Calculated properties

TiZr2HfO8 (C222) by PBEsol (remark: doubtful) → reciprocal of the direction-averaged inverse hole effective mass 2.788 m0
La2Br5Cl (Pm) by PBEsol (remark: doubtful) → reciprocal of the direction-averaged inverse hole effective mass 0.864 m0
hafnon (HfSiO4) by LDA → reciprocal of the direction-averaged inverse hole effective mass 2.306 m0, ω_max(Γ) of the simulation cell 1033 cm-1
TiGe2O6 (C2/c) by PBEsol (remark: doubtful) → reciprocal of the direction-averaged inverse hole effective mass 2.461 m0